Simulation summary

Within r2SCAN, Cd1 Cl6 In1 Tl1 (P312) (at the lattice parameters of TlHgInCl6) (remark: without LO-TO splitting) is found to have a highest-frequency Γ mode without LO–TO splitting of 265 1/cm.
Within PBEsol, MnPd2Pt (P4/mmm) (remark: without LO-TO splitting) is found to have a highest-frequency Γ mode without LO–TO splitting of 230 1/cm.
Al2 Ga1 N3 (Imm2) (ε_biax = +1% in the (001) plane) was studied in r2SCAN (remark: without LO-TO splitting), where its highest-frequency Γ mode without LO–TO splitting equals 724 1/cm.
Within r2SCAN, Ag2 Ba1 Ca1 P2 (P-3m1) (remark: without LO-TO splitting) is found to have a highest-frequency Γ mode without LO–TO splitting of 239 1/cm.